DFT results

[r2SCAN on HSE06 geometries] HfO2 (Pca21), Ta on Hf's site next to Zr on Hf's site, charge 0, spin 1/2, about C1 symmetry (remark: the electron may be partly the host's own): total hafnium spin population = 0.07 electrons, total oxygen spin population = 0.23 electrons, total tantalum spin population = 0.66 electrons, total zirconium spin population = 0.03 electrons